[HSE06 on r2SCAN geometries] amorphous In-Ga-Zn oxide (In:Ga:Zn = 1:3:2), O atom (bonded to 1 In, 1 Ga and 1 Zn; 3.91 Å from the defect) at an O vacancy holding two H (charge 0; as two H on metals; the missing O was bonded to 1 In, 1 Ga and 2 Zn; nearest metals Zn at 1.7 Å, Ga at 1.9 Å, Zn at 2.3 Å, In at 2.4 Å and Zn at 3.5 Å) (remark: such values missed their lab check; a learned potential made the glass): ¹⁷O C_Q = 5.45 MHz
[r2SCAN ΔSCF on HSE06 geometries] SiO₂-capped Si₀.₅Ge₀.₅(001) pseudomorphically strained to silicon, O atom (bonded to 2 Si at 1.61 to 1.62 Å with an angle of 136°; 5.4 Å into the amorphous SiO2 from the interface) in a stack (remark: atoms' shifts narrowly missed their lab check; one small model of the interface; the alloy is an ordered stand-in): O 1s core-level shift with respect to the mean binding energy in the a-SiO₂ interior = -0.04 eV
[ωB97M-V/SMD//B3LYP-D4] aqueous cleavage of the Si-O bond of Si(OH)3-OH by HF with acetic acid, reactants plus 3 explicit H2O, preformed etchant complex conc. 1 M, associative mechanism (remark: this method missed its lab check): gas-phase electronic contribution to ΔG‡ at 25 °C = -28.7 kJ/mol, continuum solvation contribution to the Gibbs energy of activation at 25 °C = 11.8 kJ/mol, zero-point energy contribution to the Gibbs free energy of activation at 25 °C = 11.7 kJ/mol, thermal contribution to the activation enthalpy (excluding zero-point energy) at 25 °C = -3.1 kJ/mol, entropy term (-TΔS) of the free energy barrier at 25 °C = 57.2 kJ/mol
[PBE0-D3(BJ)/SMD//B3LYP-D4] aqueous GeF₃-OGe(OH)₃ + H₂O₂ reaction (Ge–O cleaved, etchant O–O bond preserved, GeO₂ cluster model), 3 additional explicit water molecules, 1 M etchant, associative mechanism (remark: this method missed its lab check; in ωB97M-V/SMD it lies below a neighboring minimum, so is no barrier from that side): G(TS2) − G(separated reactants) for H transfer at 25 °C = -9.9 kJ/mol, ΔG(isolated reactants → H-transfer TS4) at 25 °C = -10.5 kJ/mol, free energy ΔG at 25 °C of transition state 5 (transfer of hydrogen) relative to the free reactants = -12.3 kJ/mol
[RPBE//rev-vdW-DF2] reaction Ti(N(CH3)2)2(Cp)* → Ti(N(CH3)2)2* + (Cp)* on N/Ti-terminated TiN(100) (remark: this method puts whole depositions too far uphill): ΔE_rxn (species adsorbed separately) = 0.72 eV
[r2SCAN+rVV10] non-crystalline Al₂O₃, one He atom, at the transition state in the bottleneck of one simulation cell, within a ring of 6 Al and 6 O, centered 1.7 Å from the nearest atom of the unperturbed glass, shortest contact He···O 2.06 Å (remark: a learned potential made the glass): q_Bader(He) = -0.05 e, maximum displacement magnitude among the glass matrix atoms = 0.54 angstrom, E_strain (glass) = 0.46 eV
[harmonic transition-state theory on optB88-vdW//rev-vdW-DF2] SiI₃N(C(CH₃)(NCH₃))(CH₃)* → SiI₂N(C(CH₃)(NCH₃))(CH₃)* + I* on the Si-terminated CoSi₂(111) surface (remark: the same calculation in rev-vdW-DF2 missed its lab check on barriers; a lower, chelated state may have been missed): log10 of the forward rate constant in s⁻¹ at 200 °C = 10.6, log10 of the forward rate constant in s⁻¹ at 300 °C = 11.0, log10 of the forward rate constant in s⁻¹ at 400 °C = 11.3
[HSE06 on r2SCAN+rVV10 geometries] GaN:Mg,Hf (16.7 and 16.7 cat%, respectively), layered hexagonal structure with the layers fixed flat, zero stress, one Ga₃₂Mg₈Hf₈N₄₈ special quasirandom structure (SQS) (remark: not checked against measurements): E_VBM − E_VBM(wurtzite), aligned at the anions = 0.42 eV, conduction-band offset relative to the wurtzite phase, aligned at the anions = 0.10 eV
[harmonic transition-state theory on RPBE//rev-vdW-DF2] reaction Mo(N(CH3)2)3(NH)* → Mo(HN(CH3)2)(N(CH3)2)2N* on Mo/N-terminated β-Mo2N(001): log10 of the forward rate constant in s⁻¹ at 200 °C = -0.3, log10 of the forward rate constant in s⁻¹ at 300 °C = 2.0, log10 of the forward rate constant in s⁻¹ at 400 °C = 3.6, log10(k_rev/s⁻¹) at 300 °C = 1.9
[B3LYP-D4/C-PCM with 12 explicit outer waters] aqueous [Zr(C2O4)(OH)2(H2O)3], pentagonal bipyramidal, singlet, ligand bound by 2 carboxyl O; ligand, in any protonation state: oxalate: mean coordination bond length ⟨Zr–O(carboxyl)⟩ = 2.194 angstrom, mean Zr–O(hydroxo) distance = 2.040 angstrom, mean Zr–O(H2O) bond length = 2.285 angstrom, number of H-bonds donated to outer-shell waters = 7, number of hydrogen bonds accepted from outer-sphere water molecules = 5
[ωB97M-V//ωB97X-D3(BJ)] gas-phase dissociative ionization e⁻ + InMe3(C2H4) → InMe3⁺ + C2H4 + 2 e⁻ (remark: not checked against measurements): thermochemical reaction threshold ΔE(0 K) = 8.34 eV
[r²SCAN] PtAl in P2₁3, Pt-Al divacancy (remark: this method missed its lab check on diffusion in compounds): effective formation energy at 300 °C and exact stoichiometry = 2.90 eV
[harmonic transition-state theory on optB88-vdW//rev-vdW-DF2] reaction Rh(acac)(CO)2* → Rh(CO)2* + acac* on Rh(111) precovered with 23.5 B per nm², 1.57 nm² cell, acac: acetylacetonate (remark: the same calculation in rev-vdW-DF2 missed its lab check on clean surfaces' barriers; the layer has a lower arrangement that the search missed; the saddle has no imaginary mode on a rigid slab; the surface itself rearranges; the search may have missed a lower arrangement of the layer; may be too fast, as any rise to the separated fragments isn't counted): log10 of the fraction of gas-phase collisions with the surface that lead to reaction at 300 °C = 0.0
[LAK on r2SCAN geometries] amorphous In-Ga oxide (In:Ga = 1:1), In atom (bonded to 4 O and 1 H; to 5 O without the defect; 1.97 Å from the defect) at an O vacancy holding one H (charge -1; as H on metal; the missing O was bonded to 3 In; nearest metals In at 1.6 Å, In at 2.1 Å, Ga at 3.1 Å, In at 3.5 Å and In at 3.6 Å) (remark: such values missed their lab check, which had only other elements; a learned potential made the glass; it may ionize in a larger cell; metals trap two of the electrons, and in HSE06 such forms are almost never as stable as charge +1): C_Q (e²qQ/h) of ¹¹⁵In = 280 MHz
[ωB97X-D3(BJ)] gaseous RhI(CO)2⁺, doublet, cation of: dicarbonyliodorhodium: Rh–I interatomic distance = 2.465 angstrom, distance from the Rh centre to the nearest ligand C atom = 1.839 angstrom, longest centre–ligand distance r_max(Rh–C) = 1.998 angstrom, ∠C–Rh–C = 92 °, smallest C–Rh–I valence angle = 89 °, largest carbon–rhodium–iodine bond angle = 156 °
[ωB97X-D3(BJ)] gaseous CF3CH=CHF⁺, doublet, cation of: (E)-1,3,3,3-tetrafluoropropene: lowest net atomic charge on F from Hirshfeld population analysis = -0.02 e, maximum Hirshfeld partial charge among the F atoms = 0.11 e, least positive CH fragment charge (Hirshfeld) = 0.27 e, max. signed Hirshfeld charge on one CH group = 0.43 e, Hirshfeld charge on the C atom not bonded to H = 0.25 e, minimum stockholder (Hirshfeld) spin population at an individual F atom = 0.02